1. non-crystalline InGaZnO₄, O atom (of a hydroxyl; neighbours Zn at 2.02 Å (which has 5 O), Zn at 2.08 Å (4 O), In at 2.39 Å (6 O); H at 0.979 Å; 0.98 Å from the defect) at interstitial H (charge +1; as a hydroxyl; nearest metals Zn at 2.4 Å, Zn at 2.5 Å, Zn at 2.5 Å, In at 2.7 Å and Ga at 2.9 Å), convolved with a 1 eV broadening function, energies calibrated on the observed peak of ZnO: r2SCAN with half a core hole (remark: such values missed their lab check; a learned potential made the glass) O K-edge absorption onset at a cross section of 0.25 Mb 533.64 eV, absorption-weighted mean photon energy ⟨E⟩ at the O K edge from 528 to 548 eV 539.98 eV, O K-edge XAS peak position (1st of 2 peaks) 535.4 eV, O K-edge XAS peak position (peak 2 of 2) 539.5 eV
2. amorphous In-Ga-Zn oxide (In:Ga:Zn = 5:1:3), O atom (neighbours Ga at 1.84 Å (which has 4 O), Zn at 1.94 Å (4 O), In at 2.08 Å (5 O); 3.46 Å from the defect) at an O vacancy (charge +2; the missing O was bonded to 3 In and 1 Zn; nearest metals Zn at 2.1 Å, In at 2.5 Å, In at 2.8 Å, In at 2.9 Å and Zn at 3.2 Å), 1 eV broadening, energy scale calibrated to ZnO's measured peak: r2SCAN with a full core hole (remark: such values missed their lab check; a learned potential made the glass; includes a lasting rearrangement of the glass) O K-edge absorption onset at a cross section of 0.25 Mb 532.24 eV, absorption-weighted mean photon energy ⟨E⟩ at the O K edge from 528 to 548 eV 538.43 eV, O K-edge XAS peak position (1st of 2 peaks) 535.2 eV, O K-edge XAS peak position (peak 2 of 2) 544.4 eV
3. amorphous 5:1:6 indium-gallium-zinc oxide, O atom (neighbours Ga at 1.86 Å (which has 4 O), Zn at 1.99 Å (4 O), Zn at 2.05 Å (4 O), Zn at 2.14 Å (4 O)), melt-quench model no. 3, without defects, 1 eV smearing, energy calibration from the experimental ZnO peak position: r2SCAN with a full core hole (remark: such values missed their lab check; a learned potential made the glass) O K-edge absorption onset at a cross section of 0.25 Mb 532.59 eV, absorption-weighted mean photon energy ⟨E⟩ at the O K edge from 528 to 548 eV 538.37 eV, energy of the absorption maximum in the single-peaked O K-edge spectrum 535.2 eV